Simulation summary

Task: estimate the AM05 result for SnCd3Te4 (I-42m).
Answer: hole eff. mass (directional harmonic avg.) 0.630 m_0